DFT results

1. bimolecular gas-phase abstraction step CH₃ + Al(C₂H₅)₃ → CH₄ + Al(CH₃CH)(C₂H₅)₂: ωB97M-V//ωB97X-D3(BJ) ratio of the Eckart tunneling-corrected to the uncorrected rate constant for the highest TS at 100 °C 4.8, ratio of the Eckart tunneling-corrected to the uncorrected rate constant for the highest TS at 200 °C 2.5, ratio of the Eckart tunneling-corrected to the uncorrected rate constant for the highest TS at 300 °C 1.9, ratio of the Eckart tunneling-corrected to the uncorrected rate constant for the highest TS at 400 °C 1.6
2. homogeneous gas reaction in which Co(CO)₂(NO) oxidatively adds H₂O to afford CoH(OH)(CO)₂(NO): ωB97M-V//ωB97X-D3(BJ) (remark: spin-contaminated) ratio of the Eckart tunneling-corrected to the uncorrected rate constant for the highest TS at 100 °C 1.6, ratio of the Eckart tunneling-corrected to the uncorrected rate constant for the highest TS at 200 °C 1.4, ratio of the Eckart tunneling-corrected to the uncorrected rate constant for the highest TS at 300 °C 1.2, ratio of the Eckart tunneling-corrected to the uncorrected rate constant for the highest TS at 400 °C 1.2
3. metathesis reaction WOCl₄ + SiH₂Cl₂ → WH(O)Cl₃ + SiHCl₃ in the gas phase: ωB97M-V//ωB97X-D3(BJ) ratio of the Eckart tunneling-corrected to the uncorrected rate constant for the highest TS at 100 °C 1, ratio of the Eckart tunneling-corrected to the uncorrected rate constant for the highest TS at 200 °C 1, ratio of the Eckart tunneling-corrected to the uncorrected rate constant for the highest TS at 300 °C 1, ratio of the Eckart tunneling-corrected to the uncorrected rate constant for the highest TS at 400 °C 1
4. the gas-phase addition CrO2Cl2 + H2O → CrO(OH)2Cl2: ωB97M-V//ωB97X-D3(BJ) ratio of the Eckart tunneling-corrected to the uncorrected rate constant for the highest TS at 100 °C 3.6, ratio of the Eckart tunneling-corrected to the uncorrected rate constant for the highest TS at 200 °C 2.1, ratio of the Eckart tunneling-corrected to the uncorrected rate constant for the highest TS at 300 °C 1.7, ratio of the Eckart tunneling-corrected to the uncorrected rate constant for the highest TS at 400 °C 1.4